Simulation summary

r²SCAN run on zinc-blende InSb (F-43m), (110) surface, 4.7 Å film finished: computed energy band gap = 1.3 eV [experimental value: bulk InSb (zincblende, F-43m): band gap 0.17 eV (300 K)]
GGA-PBE run on CoPd intermetallic (R3̄m, no. 166), (112̄0) facet, 9.2 Å film (remark: doubtful: it includes the strain energy of another functional's geometry) finished: surface formation energy = 1.9 J/m2
GGA-PBEsol run on WMoSi₄ (tungsten molybdenum silicide) (C2/m, no. 12), neutral molybdenum vacancy, 36-atom cell, from the pure elements finished: formation energy = 3.9 eV
r²SCAN run on Ge4 S1 Te3 (Pm, no. 6) finished: unit-cell edge length a = 4.392 Å, lattice parameter b = 4.088 Å, c lattice constant = 12.07 Å